* HfZr$_{3}$N$_{2}$ (P-3m1), neutral missing nitrogen atom: DFT (r2SCAN) vacancy-induced Δμ$_{tot}$ -1.66 μ_B